Computed values

Task: estimate the WC result for tetragonal Sr2Ni3Sb4 (P-4m2) (remark: doubtful: it includes the strain energy of another functional's geometry).
Answer: enthalpy of formation -0.56 eV/atom

Q: What does PET-OMAD-S (machine-learned potential) give for tetragonal La2Ag3AlSn4 (P-4m2)?
A: The enthalpy of formation is -0.43 eV/atom.

Q: What does r2SCAN give for trigonal In5AlN3P3 (P3m1)?
A: The a is 3.795 Å, the lattice constant c is 18.68 Å, the volumetric mass density is 5.243 g/cm^3 and the mean nearest-neighbour distance is 2.221 Å.

Q: What does MACE-MPA-0+D3(BJ) (machine-learned potential) give for monoclinic C4O2Se4 (P2_1/c) (remark: doubtful: it relaxed to a cell whose proportions differ from the given one's by over 8%)?
A: The min. optical phonon freq. at Γ (imag. as negative) is 21.91 cm⁻¹.

Q: What does HSE06 give for tetragonal CdLi2SiTe4 (I-42m) (remark: doubtful)?
A: The reciprocal of the direction-averaged inverse hole effective mass is 0.421 m_e.

Task: estimate the r2SCAN result for tetragonal Pb2BiTaO6 (P4/mmm) (pressurized to 8 GPa).
Answer: relative change in volume ΔV/V0 -5.376 %

Q: What does r2SCAN+D3(BJ) give for Hf3SSe3Te2 (Cm) (+1.6% biaxial strain in the (100) plane)?
A: The a is 14.11 Å, the cell parameter along the b axis is 3.866 Å, the lattice constant c is 9.462 Å, the volumetric mass density is 7.195 g/cm^3, the mean nearest-neighbour distance is 2.663 Å and the shortest bond length from S to its first coordination sphere is 2.515 Å.

Q: What does MACE-MPA-0 (machine-learned potential) give for In2Ga5Bi7 (R3m)?
A: The bulk modulus is 38 GPa.

Q: What does r2SCAN give for rhombohedral Ta5Cr2 (R-3m) (+0.75% isotropic strain within the (0001) plane)?
A: The lattice strain perpendicular to the (0001) planes is -0.689 %.

Task: estimate the PET-OMat-S (machine-learned potential) result for hexagonal SrLa2Ag3Au3 (P-62m) (remark: without LO-TO splitting).
Answer: maximum zone-center phonon frequency (no LO-TO splitting) 153 cm⁻¹

Task: estimate the r2SCAN result for Fe9Mo3Co2 (Amm2) (at 5 GPa) (remark: doubtful).
Answer: longest Mo bond length in the first coordination shell 2.910 Å and relative change in volume ΔV/V0 -2.315 %

Q: What does PBEsol give for cubic MoFe3 (Pm-3m)?
A: The Debye temperature (elastic) is 541.2 K.